DFT results

With r2SCAN meta-GGA, we obtain for the 99 O atoms in In-Ga-Zn oxide (amorphous, 1:2:1 metal atomic ratio) (non-defective cell, melt-quench realization 5) (remark: not checked against measurements; a learned potential made the glass) an average initial-state O 1s binding energy shift of the 4 atoms coordinated by 2 In, 1 Ga and 1 Zn relative to the overall O average of -0.27 eV, an average initial-state O 1s binding energy shift of the 3 atoms bonded to 2 In and 1 Zn, relative to the average over all O atoms of -0.59 eV, an average initial-state O 1s binding energy shift of the 19 atoms bonded to 1 In and 2 Ga, relative to the average over all O atoms of 0.15 eV, an average initial-state O 1s binding energy shift of the 5 atoms coordinated by 1 In, 2 Ga and 1 Zn relative to the overall O average of 0.19 eV, an average initial-state O 1s binding energy shift of the 14 atoms coordinated by 1 In, 1 Ga and 1 Zn relative to the overall O average of -0.24 eV and an average initial-state O 1s binding energy shift of the 7 atoms coordinated by 1 In, 1 Ga and 2 Zn relative to the overall O average of 0.00 eV.